Simulation summary

In2CoAu3Sn3 [P3m1], in the unit cell of In2AgAu3Sn3; r2SCAN; net magnetic moment μ 0.24 μ_B/atom